First-principles data

crystal & symmetry & system & method & remark & result \\
\hline
trigonal In4Al2N3Sb3 & P3m1 & at 1 GPa & r2SCAN+rVV10 & - & N(E) within ~0.4 eV of EF 0.330 states/eV per atom \\
V12As3P & Fm-3 & - & GGA-PBEsol & doubtful: the average over energy may be far from the value at the Fermi level itself, and can even change the other way & N(E) within ~0.4 eV of EF 0.786 states/eV per atom \\
V4CrSi3 & I4/mcm & - & GGA-PBEsol & - & N(E) within ~0.4 eV of EF 0.781 states/eV per atom \\
Nb8Co4SnSb3 & Cm & -1.2% biaxial strain in the (100) plane & r²SCAN & - & N(E) within ~0.4 eV of EF 0.760 states/eV per atom; strain energy per atom 5.075 meV/atom; average in-plane stress (σxx + σyy)/2 (tensile > 0) -3.708 GPa \\
hexagonal WTa3S8 & P-6m2 & on the lattice of WTa3Se8 & r2SCAN+rVV10 & - & N(E) within ~0.4 eV of EF 0.497 states/eV per atom \\
trigonal V2Sn3S6Se4 & P3m1 & - & TM & doubtful: the average over energy may be far from the value at the Fermi level itself, and can even change the other way & N(E) within ~0.4 eV of EF 0.375 states/eV per atom \\
orthorhombic In4HgTe3 & Pmmm & - & LDA & - & N(E) within ~0.4 eV of EF 0.434 states/eV per atom \\
hexagonal BaSrAu2Si2 & P-6m2 & - & GGA-PBEsol & - & N(E) within ~0.4 eV of EF 0.600 states/eV per atom \\
trigonal PdTeSe & P-3m1 & - & r2SCAN+D3(BJ) & - & N(E) within ~0.4 eV of EF 0.430 states/eV per atom; Hill shear modulus 21.31 GPa; Hill-averaged Young's modulus 57.86 GPa; elastic tensor component C11 134.8 GPa; elastic tensor component C12 57.76 GPa; elastic tensor component C13 46.14 GPa \\
monoclinic Ir5NiSi6 & C2/m & - & r²SCAN & - & N(E) within ~0.4 eV of EF 0.213 states/eV per atom \\
Mn2ReAl5 & Amm2 & - & HSE06 & - & N(E) within ~0.4 eV of EF 0.356 states/eV per atom; spin polarization around the Fermi energy -11.94 %; maximum local spin moment 3.636 μ_B \\
orthorhombic Al8SiCN4S2 & Amm2 & -3% uniaxial strain along [100] & HSE06 & - & N(E) within ~0.4 eV of EF 0.072 states/eV per atom \\
cubic In3S4 & Fd-3m & -0.5% uniaxial strain along [001] & BLYP & - & N(E) within ~0.4 eV of EF 0.336 states/eV per atom \\
cubic IrO2 (iridium(IV) oxide) & Pa-3 & +3% biaxial strain in the (001) plane & mBEEF & - & N(E) within ~0.4 eV of EF 0.644 states/eV per atom \\
triclinic Co3RuNi4Si4 & P-1 & -1% biaxial strain in the (100) plane & HSE06 & - & N(E) within ~0.4 eV of EF 0.490 states/eV per atom \\
monoclinic Ca2CoPt3 & C2/m & - & HSE06 & - & N(E) within ~0.4 eV of EF 0.382 states/eV per atom; maximum local spin moment 2.074 μ_B \\
Hf4VSSe9 & P3m1 & on the lattice of Hf4ZrSSe9 & r2SCAN+D3(BJ)-ATM & - & N(E) within ~0.4 eV of EF 0.203 states/eV per atom; spin polarization around the Fermi energy 70.43 %; maximum local spin moment 1.542 μ_B \\
orthorhombic NbW3Se8 & Imm2 & - & r2SCAN+rVV10 & - & N(E) within ~0.4 eV of EF 0.261 states/eV per atom \\
monoclinic Nb2MnSe4 & C2/m & spins ferromagnetic & r²SCAN & - & N(E) within ~0.4 eV of EF 0.361 states/eV per atom; spin polarization around the Fermi energy 28.93 %; maximum local spin moment 4.140 μ_B \\
Mg2GdAu & I4/mmm & - & PBEsol+SOC & - & N(E) within ~0.4 eV of EF 1.202 states/eV per atom; maximum local spin moment 6.827 μ_B; highest atom-resolved orbital moment mL in absolute value 0.124 μ_B \\
orthorhombic MnAl6 & - & -2.25% uniaxial strain along [001], other dimensions held & HSE06 & - & N(E) within ~0.4 eV of EF 0.213 states/eV per atom; strain energy per atom 4.740 meV/atom; σ (uniaxial, tension positive) -4.726 GPa \\
orthorhombic Zr2TiV6Mn3 & Immm & +1% uniaxial strain along [001] & BLYP & - & N(E) within ~0.4 eV of EF 1.089 states/eV per atom \\
triclinic C12H12Br4CuN2 & P-1 & - & LDA & doubtful: a missing or small moment may come from starting with too little spin, or none & N(E) within ~0.4 eV of EF 0.096 states/eV per atom \\
BaLuP2O8 & P-3m1 & +1% biaxial strain in the (0001) plane & HSE03+SOC & - & N(E) within ~0.4 eV of EF 0.692 states/eV per atom; strain energy per atom 1.374 meV/atom; average in-plane stress (σxx + σyy)/2 (tensile > 0) 1.392 GPa \\